## Ru(0001), with a quarter layer of O in hcp hollows (2×2), recoil ejection of O from the surface, kick 25° from the outward normal at a random open azimuth to the O atom, which has 3 O-Ru bonds to the surface and is outermost, 1.01 nm² cell at 0 K
r²SCAN results
mean d_O-Ru to the surface prior to the kick: 2.00 Å
net Bader charge of the kicked oxygen atom prior to recoil: -0.87 e
mean Bader charge on the bonded Ru neighbors before the kick: 0.22 e